MACE-MPA-0 (machine-learned potential) gives PdMoTi₄ (No. 123) a formation energy of -0.25 eV per atom.
MACE-MPA-0 (machine-learned potential) gives Sc₂Y (No. 166) a formation energy of 0.05 eV per atom.
MACE-MPA-0 (machine-learned potential) predicts that InNiIrSc (No. 216) has a formation energy of -0.53 eV per atom.
DFT-LDA gives NbRhCo2 (P4/mmm) a formation energy of -0.35 eV per atom.